We ran r2SCAN+rVV10 on AlBNP (space group C2/m) (at 5 GPa) and found that its lattice constant a is 12.12 Å, its lattice constant b is 3.195 Å, its lattice constant c is 5.564 Å, its density is 2.827 g/cm³, its mean distance to the nearest neighbour is 1.658 Å and its shortest distance from Al to its first shell of neighbours is 1.863 Å.
We ran GGA-PBEsol on Mn2FeIr2CoAl2 (space group P-4m2) and found that its lattice constant a is 4.125 Å, its lattice constant c is 5.812 Å, its density is 11.13 g/cm³ and its mean distance to the nearest neighbour is 2.519 Å.